With r2SCAN, we obtain for NaGa4 (space group I4/mmm) an avg. Im ε<sub>inter</sub> for λ from 800 to 2500 nm of 18.